| formula | system | method | remark | result |
|---|---|---|---|---|
| (110)-oriented molybdenum with 7.2 × 10¹⁴ bromine atoms/cm² added to its bare surface | recoil ejection of MoBr2 from the surface, kick along the outward normal to the group MoBr2 as a whole with ligands that it shared with its neighbours, which has 10 Mo-Mo and 4 Br-Mo bonds to the surface and whose Mo lies 2.08 Å below the highest atom, 0.84 nm² cell at 0 K | r2SCAN+rVV10 on r2SCAN geometries | the same calculation in r2SCAN missed its lab check on differences between elements' cohesive energies | energy to remove a neutral MoBr2 fragment to infinity without any relaxation 10.33 eV |
| hydroxylated monoclinic HfO2(001), with 7.6 bridging OH per nm², then modified (OH replaced by F: 5.7 per nm²) | recoil ejection of Hf from the surface, Hf pushed directly away from the surface along its normal, 4 Hf-O and 2 Hf-F bonds holding it, 1.16 Å beneath the uppermost atom, 1.06 nm² cell at 0 K | RPBE on r2SCAN geometries | not checked against measurements | energy cost of removing a neutral hafnium atom with all atomic positions fixed 22.89 eV |
| (111)-oriented aluminum with 7.3 × 10¹⁴ chlorine atoms/cm² added to its bare surface | recoil ejection of Cl from the surface, primary knock-on atom Cl in the topmost position, 1 Cl–Al bond to the slab, directed along the normal toward vacuum, 0.83 nm² cell, 0 K | r2SCAN+rVV10 on r2SCAN geometries | the same calculation in r2SCAN missed its lab check on differences between elements' cohesive energies; may be of another electronic state than r2SCAN's | energy cost of removing a neutral chlorine atom with all atomic positions fixed 5.39 eV |
| (110)-oriented tungsten with 7.1 × 10¹⁴ fluorine atoms/cm² added to its bare surface | recoil ejection of W from the surface, W kicked along the outward surface normal, bonded to the surface by 10 W-W and 2 W-F bonds, 1.55 Å beneath the topmost atom, 0.85 nm² supercell, T = 0 K | r2SCAN meta-GGA | this method missed its lab check on differences between elements' cohesive energies; the free atom's calculated spin isn't the real one's | energy cost of removing a neutral tungsten atom with all atomic positions fixed 9.70 eV |
| Si0.5Ge0.5(100)-(2×1), with one H on each dimer atom, then modified (H replaced by Cl: 0.8 per nm²) | recoil ejection of SiCl from the surface, kick along the outward normal to the group SiCl as a whole, which has 3 Si-Ge bonds to the surface and whose Si lies 1.94 Å below the highest atom, 1.22 nm² cell at 0 K | HSE06 on r2SCAN geometries | not checked against measurements | energy to remove a neutral SiCl fragment to infinity without any relaxation 5.92 eV |
| α-quartz SiO2(10-10) with 7.6 vicinal silanols per nm² | recoil ejection of Si(OH) from the surface, T = 0 K, supercell area 1.31 nm², outward normal recoil of the whole Si(OH) species, with its Si atom 1.35 Å deeper than the topmost atom and 3 Si–O bonds to the surface | PBEsol on r2SCAN geometries | not checked against measurements | energy to remove a neutral Si(OH) fragment to infinity without any relaxation 16.63 eV |
| AlN(0001), with OH on three in four of the top Al atoms and H2O on the rest | recoil ejection of Al(OH2) from the surface, kick along the outward normal to the group Al(OH2) as a whole, which has 3 Al-N bonds to the surface and whose Al lies 2.36 Å below the highest atom, 1.00 nm² cell at 0 K | HSE06 on r2SCAN geometries | not checked against measurements | energy to remove a neutral Al(OH2) fragment to infinity without any relaxation 14.86 eV |
| initially bare cubic TaN(100), then modified (N replaced by O: 7.8 per nm²) | recoil ejection of O from the surface, momentum imparted along the outward normal to the topmost atom, O, held to the surface by 2 O-Ta bonds, 0.77 nm² surface cell at 0 K | RPBE on r2SCAN geometries | not checked against measurements | energy cost of removing a neutral oxygen atom with all atomic positions fixed 8.18 eV |
| initially bare GaAs(110), then modified (added Cl: 1.5 per nm²) | recoil ejection of Cl from the surface, kick along the outward normal to the Cl atom, which has 1 Cl-Ga bond to the surface and is outermost, 1.35 nm² cell at 0 K | r2SCAN+rVV10 on r2SCAN geometries | not checked against measurements | energy cost of removing a neutral chlorine atom with all atomic positions fixed 4.18 eV |
| HCl-treated Si(110) (starting termination of one H per top Si, uptake of 3.2 HCl per nm²) | recoil ejection of SiHCl2 from the surface, SiHCl2 recoiling as a unit along the outward normal, bound to the surface by 1 Si–Si bond, its Si initially 1.43 Å below the uppermost atom, 1.25 nm² supercell at 0 K | PBEsol on r2SCAN geometries | the same calculation in r2SCAN missed its lab check on differences between elements' cohesive energies | energy to remove a neutral SiHCl2 fragment to infinity without any relaxation 2.99 eV |
| bare wurtzite ZnO(10-10) | recoil ejection of Zn from the surface, Zn recoil at polar 50° from the outward normal, random open azimuth, Zn 0.34 Å below the topmost atom with 3 bonds to surface O atoms, 1.34 nm² slab cell, 0 K | HSE06 on r2SCAN geometries | not checked against measurements | energy cost of removing a neutral zinc atom with all atomic positions fixed 6.75 eV |
| initially bare MgO(100), then modified (O replaced by 2 F: 0.7 per nm²) | recoil ejection of MgF2 from the surface, kick along the outward normal to the group MgF2 as a whole with ligands that it shared with its neighbours, which has 4 Mg-O and 5 F-Mg bonds to the surface and whose Mg lies 1.41 Å below the highest atom, 1.41 nm² cell at 0 K | r2SCAN meta-GGA | not checked against measurements | energy to remove a neutral MgF2 fragment to infinity without any relaxation 13.91 eV |
| fluorinated α-Al2O3(0001) (terminal F 5.1 nm⁻², bridging F 5.1 nm⁻²) | recoil ejection of Al from the surface, Al pushed directly away from the surface along its normal, 5 Al-O and 1 Al-F bonds holding it, 3.24 Å beneath the uppermost atom, 1.37 nm² cell at 0 K | PBEsol on r2SCAN geometries | not checked against measurements | energy cost of removing a neutral aluminum atom with all atomic positions fixed 16.31 eV |
| initially bare TiN(100), then modified (added F: 11.2 per nm²) | recoil ejection of TiF from the surface, kick along the outward normal to the group TiF as a whole, which has 5 Ti-N bonds to the surface and whose Ti lies 1.76 Å below the highest atom, 0.71 nm² cell at 0 K | r2SCAN meta-GGA | not checked against measurements | energy to remove a neutral TiF fragment to infinity without any relaxation 8.33 eV |
| OH-bearing amorphous InGaZnO4 in reconstructed form, with OH exchanged for Br at 1.7 per nm² | recoil ejection of Br from the surface, outward normal impulse on the bromine atom, bound to 1 surface gallium atom and recessed 0.85 Å from the highest atom, 1.16 nm² simulation cell at 0 K | PBEsol on r2SCAN geometries | not checked against measurements; a learned potential made the glass | energy cost of removing a neutral bromine atom with all atomic positions fixed 3.97 eV |
| clean GaN(10-10) surface | recoil ejection of N from the surface, N atom 0.91 Å below the topmost atom, with 4 N-Ga bonds to the surface, recoil along the outward surface normal, 0.99 nm² cell, 0 K | HSE06 on r2SCAN geometries | not checked against measurements | energy cost of removing a neutral nitrogen atom with all atomic positions fixed 8.24 eV |
| initially bare Cu(110), then modified (added Br: 11.2 per nm²) | recoil ejection of Br from the surface, kick along the outward normal to the Br atom, which has 2 Br-Cu bonds to the surface and is outermost, 0.72 nm² cell at 0 K | RPBE on r2SCAN geometries | the same calculation in r2SCAN missed its lab check on differences between elements' cohesive energies | energy cost of removing a neutral bromine atom with all atomic positions fixed 3.10 eV |